First-principles data

With r2SCAN meta-GGA, we obtain for MoFe3B4 in Cm an E_f of -0.26 eV/atom.
Calculations on MnGa2Al6 in P-62m (-2% strain applied along the [0001] axis) with DFT (PBEsol) yield a density of states within about 0.2 eV of the Fermi energy of 0.315 states/eV per atom, a total energy per atom referenced to zero strain of 2.270 meV/atom and a longitudinal stress in uniaxial tension (+) or compression (−) of -2.233 GPa.